First-principles data

With DD-r2SCANH with spin-orbit coupling, we obtain for Rb3Sc2AlF12 (space group P31) a DD-r2SCANH minimum direct gap minus fundamental gap of 0.02 eV.

Calculations on a (001)-oriented CsLiBa2La4NF15 surface (space group Cmmm) with r2SCAN+rVV10 yield an ionization energy (IE) calculated with a semilocal XC functional of 2.21 eV and a χ (semilocal DFT) of -1.45 eV.

Calculations on TbLu3Fe4Si8 (space group Pm) with r2SCAN (remark: 4f moments left out) yield a magnetic moment per atom of 0.00 μB/atom.

Calculations on CuAl2SiO6 (space group P1) with r2SCAN+U (remark: the magnetic order is undecided) yield a magnetic moment per atom of 0.10 μB/atom.